Calculated properties

Ni5In3Sn2 in Cmcm, (110) surface, 7.9 Å film; HISS; density of states within about 0.2 eV of the Fermi energy 0.364 states/eV per atom
MgPt2Al in P4/mmm, (110) surface, 6.1 Å film; HSE12s+SOC; density of states within about 0.2 eV of the Fermi energy 0.376 states/eV per atom
Au3Cu in Pmmn, (100) surface, 11.6 Å film; r2SCAN+SOC (remark: doubtful); density of states within about 0.2 eV of the Fermi energy 0.306 states/eV per atom
Ti2MoAu in P4/mmm, (110) surface, 9.1 Å film; HSE06; density of states within about 0.2 eV of the Fermi energy 0.506 states/eV per atom
Hf$_2$NiSi$_2$(100) surface in P4/mbm, no. 127, slab thickness = 12.3 Å; HISS; density of states within about 0.2 eV of the Fermi energy 0.269 states/eV per atom
Zr$_2$Ni$_4$GaSb(10$\bar{1}$0) surface in P$\bar{3}$m1, no. 164, slab thickness = 10.7 Å; PBEsol; density of states within about 0.2 eV of the Fermi energy 0.727 states/eV per atom
Y$_5$Ru$_4$Ni in P4/mmm, no. 123; HISS; density of states within about 0.2 eV of the Fermi energy 0.376 states/eV per atom
LaIrGe2, (001) film, about 9 Å thick, with Cu for the outermost Ir; BLYP; density of states within about 0.2 eV of the Fermi energy 0.529 states/eV per atom